Simulation summary

Rb₂NaLiCa₄I₁₂ (P2₁/c)
functional: r2SCAN+rVV10
particle elongation (Gibbs–Wulff construction): 1.22
flatness of the Wulff polyhedron: 1.09
percentage area of the main crystallographic form in the equilibrium habit: 20 %
area-averaged γ of the equilibrium crystal shape (ECS): 0.27 J/m²
E_f of a 5 nm nanoparticle: -1.648 eV atom⁻¹
ECS sphericity: 0.93